scalar-relativistic MP2 predicts that the isolated neutral F–Co diatomic system (lowest state found, E(AB) − E(A) − E(B)) (remark: not checked against measurements) has an interatomic potential at 0.125 Å of 11666.9 eV, an interatomic potential at 0.15 Å of 8421.3 eV, an interatomic potential at 0.2 Å of 4771.5 eV, an interatomic potential at 0.25 Å of 2963.9 eV, an interatomic potential at 0.3 Å of 1982.1 eV and an interatomic potential at 0.35 Å of 1385.1 eV.
scalar-relativistic Hartree-Fock predicts that an isolated pair of neutral Ne and Ga atoms (lowest electronic state found, relative to the separate atoms) (remark: not checked against measurements) has an interatomic potential at 0.15 Å of 10390.6 eV, an interatomic potential at 0.2 Å of 5946.0 eV, an interatomic potential at 0.25 Å of 3799.2 eV, an interatomic potential at 0.3 Å of 2512.8 eV, an interatomic potential at 0.35 Å of 1693.5 eV and an interatomic potential at 0.4 Å of 1177.9 eV.
scalar-relativistic CCSD(T) gives an isolated pair of neutral N and Tc atoms (lowest electronic state found, relative to the separate atoms) (remark: not checked against measurements) an interatomic potential at 1.3 Å of -0.224 eV and an interatomic potential at 1.4 Å of -3.042 eV.
scalar-relativistic r2SCAN gives the isolated neutral Zn–Rh diatomic system (lowest state found, E(AB) − E(A) − E(B)) (remark: not checked against measurements) an interatomic potential at 1.3 Å of 34.42 eV, an interatomic potential at 1.4 Å of 21.35 eV, an interatomic potential at 1.5 Å of 13.03 eV, an interatomic potential at 1.6 Å of 7.719 eV, an interatomic potential at 1.8 Å of 1.987 eV and an interatomic potential at 2 Å of -0.317 eV.
scalar-relativistic LDA predicts that the isolated neutral K–Ta diatomic system (lowest state found, E(AB) − E(A) − E(B)) (remark: not checked against measurements; lacks spin-orbit coupling, which matters here) has an interatomic potential at 1 Å of 139.7 eV, an interatomic potential at 1.1 Å of 90.60 eV, an interatomic potential at 1.2 Å of 59.66 eV, an interatomic potential at 1.3 Å of 39.32 eV, an interatomic potential at 1.4 Å of 25.88 eV and an interatomic potential at 1.5 Å of 16.91 eV.
scalar-relativistic MP2 gives the isolated neutral Na–La diatomic system (lowest state found, E(AB) − E(A) − E(B)) (remark: not checked against measurements) an interatomic potential at 0.2 Å of 10784.9 eV, an interatomic potential at 0.25 Å of 6647.1 eV, an interatomic potential at 0.3 Å of 4415.9 eV, an interatomic potential at 0.35 Å of 3049.8 eV, an interatomic potential at 0.4 Å of 2145.0 eV and an interatomic potential at 0.45 Å of 1548.3 eV.
scalar-relativistic MP2 gives the isolated neutral K–Ag diatomic system (lowest state found, E(AB) − E(A) − E(B)) (remark: not checked against measurements) an interatomic potential at 1.3 Å of 35.81 eV, an interatomic potential at 1.4 Å of 23.67 eV, an interatomic potential at 1.5 Å of 15.58 eV, an interatomic potential at 1.6 Å of 10.19 eV, an interatomic potential at 1.8 Å of 4.149 eV and an interatomic potential at 2 Å of 1.277 eV.
scalar-relativistic r2SCAN gives the isolated neutral C–W diatomic system (lowest state found, E(AB) − E(A) − E(B)) (remark: not checked against measurements) an interatomic potential at 0.2 Å of 7058.3 eV, an interatomic potential at 0.25 Å of 4297.5 eV, an interatomic potential at 0.3 Å of 2800.3 eV, an interatomic potential at 0.35 Å of 1889.9 eV, an interatomic potential at 0.4 Å of 1307.1 eV and an interatomic potential at 0.45 Å of 927.4 eV.
scalar-relativistic PBE0 predicts that the isolated neutral Xe–Ta diatomic system (lowest state found, E(AB) − E(A) − E(B)) (remark: not checked against measurements; lacks spin-orbit coupling, which matters here) has an interatomic potential at 1.2 Å of 140.0 eV, an interatomic potential at 1.3 Å of 96.15 eV, an interatomic potential at 1.4 Å of 66.29 eV, an interatomic potential at 1.5 Å of 45.43 eV, an interatomic potential at 1.6 Å of 31.21 eV and an interatomic potential at 1.8 Å of 14.85 eV.
scalar-relativistic PBE0 gives the isolated neutral Sn–Ir diatomic system (lowest state found, E(AB) − E(A) − E(B)) (remark: not checked against measurements; lacks spin-orbit coupling, which matters here) an interatomic potential at 1.8 Å of 5.113 eV, an interatomic potential at 2 Å of -1.096 eV and an interatomic potential at 2.2 Å of -3.288 eV.
scalar-relativistic CCSD(T) predicts that the isolated neutral S–K diatomic system (lowest state found, E(AB) − E(A) − E(B)) (remark: not checked against measurements) has an interatomic potential at 0.15 Å of 10696.3 eV, an interatomic potential at 0.2 Å of 6139.0 eV, an interatomic potential at 0.25 Å of 3898.1 eV, an interatomic potential at 0.3 Å of 2697.0 eV, an interatomic potential at 0.35 Å of 1879.3 eV and an interatomic potential at 0.4 Å of 1330.7 eV.
scalar-relativistic PBE0 gives the isolated neutral Si–Re diatomic system (lowest state found, E(AB) − E(A) − E(B)) (remark: not checked against measurements; lacks spin-orbit coupling, which matters here) an interatomic potential at 1.5 Å of 10.30 eV, an interatomic potential at 1.6 Å of 4.993 eV, an interatomic potential at 1.8 Å of -0.792 eV and an interatomic potential at 2 Å of -2.931 eV.